MgRhIr2AlGe (Pnma), (001) surface / RPBE / RPBE adsorption energy of H -0.63 eV / adsorption energy of OH calculated with the RPBE functional -0.08 eV / E_ads(H) − E_ads(OH) (RPBE) -0.56 eV
Cs2TcO3F3 (P63mc) / DFT (r2SCAN) / magnetic moment per atom 0.00 Bohr magnetons per atom
W8ZnSi (P4/nmm) / DFT (r2SCAN) / formation energy from the elements 0.08 eV/atom
BSe (R-3m) / hybrid DFT (HSE06) / computed band gap Eg 2.60 eV
Ca4Li4Si2S5 (P-3m1), neutral S vacancy defect (Vac_S) / DFT (r2SCAN) / ΔM_tot per vacancy 0.00 μ_B
HfCaSr3O6 (R-3c) / hybrid DFT (HSE06) / computed smallest direct gap 5.60 eV / computed band gap with SOC 5.52 eV
Be2Si2C3 (I-4m2) / DFT (r2SCAN) / computed band gap Eg 0.60 eV
IrNi2La2 (Cmce) / DFT (r2SCAN) / shear modulus of elasticity 16 GPa / Young's modulus (Y) 44 GPa
V24Sc6C25 (Cm) / DFT (r2SCAN) / mass per unit volume 5.24 g/cc / ΔE vs. competing phases 20 meV/atom / cohesive energy 6.58 eV/atom / density of states at the Fermi level 0.37 per eV per atom
GaBiO3 (Cmc21) / DFT (r2SCAN) / ΔE vs. competing phases 57 meV/atom
NaHfTaV2Ge2O (P4/nmm) / DFT (r2SCAN) / mass per unit volume 8.56 g/cc / ΔE vs. competing phases 113 meV/atom / cohesive energy 5.40 eV/atom / density of states at the Fermi level 0.29 per eV per atom
Sn3Hf2Sc3 (Pnma) / DFT (r2SCAN) / K0 90 GPa
TiY4Ge3O14 (R-3m) / DFT (r2SCAN) / formation energy from the elements -3.05 eV/atom
orthorhombic WO2(110) slab / DFT (r2SCAN) / surface energy 1.69 J m-2
BaCu3Ni3MnP8O28 (P2) / r2SCAN+U / magnetic moment per atom 0.00 Bohr magnetons per atom
Ti3Hf6Sc3AsTe23(0001) slab (P3) / the study of adsorption in HSE06 (starting from r2SCAN's structures) / COOH adsorption energy (HSE06) -0.68 eV
Sr2Al2O5 (Ima2) / DFT (r2SCAN) / magnetic moment per atom 0.00 Bohr magnetons per atom
Be8LaSr2NaN8 (P422) / DFT (r2SCAN) / mean atomic volume 11.5 Å³/atom
Hg16Ag8GdB7Se32 (P-4) / r2SCAN+rVV10 (remark: the magnetic order is undecided) / magnetic moment per atom 0.11 Bohr magnetons per atom
Ca2SnTe3 (P-3m1) / HSE06+D3 / computed smallest direct gap 1.11 eV / computed band gap with SOC 0.89 eV / mass per unit volume 5.26 g/cc / ΔE vs. competing phases 23 meV/atom
Ta2SbO6F3 (I222) / DFT (r2SCAN) / magnetic moment per atom 0.00 Bohr magnetons per atom
CuS2 (P-421m) / r2SCAN+rVV10 / formation energy from the elements -0.15 eV/atom
antiferroelectric orthorhombic HfPbO3 / r2SCAN+rVV10 / formation energy from the elements -2.82 eV/atom
Cu16B16PoS31 (P2) / r2SCANh / magnetic moment per atom 0.00 Bohr magnetons per atom